Crystal; Symmetry; Case; Theory; Remark; Valence band maximum below the vacuum level [eV]
TaWReS6; -; freestanding sheet; r²SCAN+rVV10; -; 5.90
CaCoF4; I41/a; (101) surface, 9.4 Å film; DFT-PBEsol; -; 3.98
(001) LiTiSi2O6 surface; No. 15; slab thickness = 5.0 Å; HSE12; -; 6.56
Sb2O3; Pccn; (001) surface, 8.1 Å film; DFT-PBEsol; -; 5.74
In3BiSe; P21/m; (010) surface, 8.9 Å film; DFT-HSE06; -; 4.48
Sb2S3; No. 14; freestanding sheet, 1L; DFT (LDA); -; 5.69
(11-20) SrNi2F6 surface; No. 162; slab thickness = 10.4 Å; DFT-r2SCAN; -; 6.56
SnZnSSe; P3m1; sheet, 2 layers; DFT-HSE06; doubtful; 5.29
(001) ordered Sn0.5Ge0.5O2 surface; No. 47; slab thickness = 9.8 Å; DFT-HSE06; -; 7.83
InGa2TeSe2; Cm; sheet, 1 layer; PBEsol+D3(BJ); doubtful; 5.24
Sb2S2Te; No. 166; freestanding sheet, 1L; rev-vdW-DF2; -; 6.13
LiZnPO4; I-4; (100) surface, 7.1 Å film; DFT-r2SCAN; doubtful: the cell isn't fully relaxed; 7.97
Ge5S2Se2Te; Cm; (010) surface, 3.9 Å film; SG4; -; 4.74
Sb2Te5; C2/m; sheet, 2 layers; DFT (LDA); -; 5.24
(010) Si3Ge2Sn surface; No. 8; H-passivated thin film, t = 8.0 Å; vdW-DF2; -; 4.99
In3Al2Sb5; Imm2; (100) surface, 4.5 Å film; HSEsol; -; 5.38
CsPb2Cl5; Immm; (100) surface, 4.3 Å film; DFT-PBEsol; -; 6.18
(110) chalcopyrite CdSnSb2 surface; -; slab thickness = 18.4 Å; HISS+SOC; -; 4.89
Li3Ba2TaN4; C2/c; (001) surface, 14.4 Å film; DFT-HSE06; -; 3.42
AgCrO3F; C2/m; sheet, 1 layer; rVV10; -; 7.01
In3GaP2Sb2; R3m; (11-20) surface, 4.3 Å film; DFT-PBEsol; -; 5.11
(010) CaZnAs surface; No. 12; slab thickness = 12.6 Å; DFT-PBEsol; -; 3.47
Sn2TeS6; No. 162; freestanding sheet, 4 ML; revTPSS; -; 5.97
(11-20) CaAgF3 surface; No. 161; slab thickness = 8.9 Å; HISS; -; 7.72